gas-phase reaction Ti(OMe)4 → TiH(OMe)3 + HCHO / CCSD(T)//PBE0-D3(BJ) (remark: not checked against measurements) / ΔH(298 K) of reaction: 229.0 kJ/mol
the gas-phase ligand exchange AlH(CH3)2 + SiH2Cl2 → AlH2(CH3) + SiHCl2CH3 / transition-state theory with Eckart tunneling on CCSD(T)//ωB97X-D3(BJ) (remark: not checked against measurements) / log10 k at 100 °C (high-pressure limit, k in cm³ molecule⁻¹ s⁻¹): -26.1 / log10 k at 200 °C (high-pressure limit, k in cm³ molecule⁻¹ s⁻¹): -23.9 / log10 k at 300 °C (high-pressure limit, k in cm³ molecule⁻¹ s⁻¹): -22.4 / log10 k at 400 °C (high-pressure limit, k in cm³ molecule⁻¹ s⁻¹): -21.3
the gas-phase reaction SnMe(NMe2)3 + NH3 → SnMe(NH2)(NMe2)2 + HNMe2 / CCSD(T)//PBE0-D3(BJ) (remark: not checked against measurements) / ΔH(298 K) of reaction: 3.4 kJ/mol
uncovered Ru(0001) compared with a SiOCH surrogate, methylated amorphous SiO₂ carrying 2.8 Si-bound CH₃ and 1.4 OH per nm², initial uptake of bis(cyclopentadienyl)ruthenium after the inhibitor butylphosphonic acid (100 Pa; a full layer wherever it stays), precursor supplied at 10 Pa / transition-state theory on optB88-vdW//r2SCAN+rVV10 (no better than guessing on published processes) (remark: r2SCAN+rVV10 missed its lab check on sticking probabilities; first steps on ideal surfaces, not a film's selectivity; one patch of a glass that a learned potential made; the slab may have a lower form; this approach missed its lab check on selectivity; uptake on Ru(0001) is rough) / log10 of the uptake rate ratio of Ru(0001) to SiOCH at 150 °C: -38.0 / log10 of the uptake rate ratio of Ru(0001) to SiOCH at 250 °C: -30.8
SiBrI₃ adspecies on the Si termination of TaSi₂(101̄2) / detailed balance with unit sticking on r2SCAN+rVV10//rev-vdW-DF2 (remark: the same calculation in rev-vdW-DF2 missed its lab check on binding energies; some starts fell apart, so it may be short-lived) / log10 of the desorption rate constant in s⁻¹ at 200 °C: 10.4 / log10 of the desorption rate constant in s⁻¹ at 300 °C: 11.5 / log10 of the desorption rate constant in s⁻¹ at 400 °C: 12.3
4H-SiC (P63mc), I on C's site, 4H polytype, hexagonal (h) C site, charge +3, no free-carrier scattering, 1e20 defects/cm³, averaged over directions / PBEsol (partly with r2SCAN force constants) + T-matrix and Boltzmann transport (remark: the same calculation in r2SCAN missed its lab check on dopants that give free carriers; the defect's scattering is probably a little low; from a small supercell, whose images affect the defect strongly) / lattice thermal conductivity reduction at 300 K: 70 % / thermal resistivity increment ΔW (300 K): 5.4 m K/kW
amorphous In-Zn oxide (In:Zn = 1:5), O atom (of a hydroxyl; neighbours Zn at 2.00 Å (which has 3 O), Zn at 2.01 Å (4 O), Zn at 2.02 Å (4 O); H at 1.021 Å; 1.02 Å from the defect) at interstitial H (charge -1; as a hydroxyl; nearest metals Zn at 2.4 Å, Zn at 2.5 Å, Zn at 2.5 Å, Zn at 2.6 Å and Zn at 2.7 Å) / r²SCAN (remark: such values missed their lab check; a learned potential made the glass; metals trap two of the electrons, and in HSE06 such forms are almost never as stable as charge +1; includes a lasting rearrangement of the glass; the sign means little, as η is near 1) / ¹⁷O C_Q: 3.30 MHz / asymmetry parameter of the nuclear quadrupole interaction: 0.72
HfO₂ in the monoclinic P21/c phase, Sc substituting on 6.25% of cation sites and F on 3.12% of anion sites, fully relaxed Hf₃₀Sc₂O₆₂F₂ supercell, one special quasi-random structure / HSE06 (remark: not checked against measurements) / mean optical dielectric constant: 4.20
C grain-boundary diffusion in the Σ = 11 (113)[11̄0] symmetric tilt GB of FCC Rh / PBEsol (remark: the same calculation in r2SCAN missed its lab check) / energy of the segregated solute minus that at its most stable site in bulk Rh: -0.41 eV
amorphous In-Ga-Zn oxide (In:Ga:Zn = 2:1:1), Ga atom (bonded to 4 O; 3.26 Å from the defect) at an O vacancy holding two H (charge +2; as one H on metal and a hydroxyl; the missing O was bonded to 1 In, 1 Ga and 2 Zn; nearest metals In at 1.8 Å, Zn at 2.0 Å, Zn at 2.2 Å, Ga at 2.4 Å and Zn at 3.6 Å) / LAK on r2SCAN geometries (remark: such values missed their lab check; a learned potential made the glass; the sign means little, as η is near 1) / ⁷¹Ga quadrupole coupling C_Q (eQV_zz/h): -17.0 MHz
gaseous GaF3(CO), name: carbonyltrifluorogallium / ωB97M-V//ωB97X-D3(BJ) (remark: not checked against measurements) / vertical EA: 0.16 eV / adiabatic electron affinity (EA_a): 1.72 eV / vertical photodetachment energy of the anion: 3.05 eV
CaPd₂P₂ (I4/mmm) / PBEsol (remark: not checked against measurements) / ρ₀λ product along a (constant mean free path approximation): 15.8 ×10⁻¹⁶ Ω m² / resistivity–mean free path product for transport along c, constant-λ approximation: 9.47 ×10⁻¹⁶ Ω m² / product of bulk resistivity and electron mean free path, averaged over current directions, with constant mean free path: 12.9 ×10⁻¹⁶ Ω m²